First-principles data

Y5Sc4Rh4 [I4/m], (101) surface, 3.9 Å film | PBEsol | E_surf 1.16 J/m^2
MoGeSi [#129], (100) slab, 5.1 Å thin film | r2SCAN | E_surf 2.10 J/m^2
TiPt5 [#65], (100) slab, 7.7 Å thin film | HISS (remark: doubtful: it includes the strain energy of another functional's geometry) | E_surf 2.41 J/m^2
SrRh2 [#194], (10-10) slab, 14.0 Å thin film | PBEsol | E_surf 1.22 J/m^2